Simulation summary

When a Zn atom (with a share of the trapped electrons; neighbours O at 2.07, 2.12 and 2.16 Å; nearest metal Ga at 2.61 Å; 1.68 Å from the defect) at an O vacancy holding one H (charge -1; as H on metal; the missing O was bonded to 2 Ga and 1 Zn; nearest metals Ga at 1.6 Å, Zn at 1.7 Å, Ga at 2.1 Å, Ga at 3.1 Å and Zn at 3.5 Å) in a-InGaZnO4 obtained at a quenching rate of 3 K ps⁻¹ is calculated with r²SCAN (remark: a learned potential made the glass; it may ionize in a larger cell; metals trap two of the electrons, and in HSE06 such forms are almost never as stable as charge +1), the increase in s-electron count within the atomic sphere relative to the same atom without the defect is 0.05.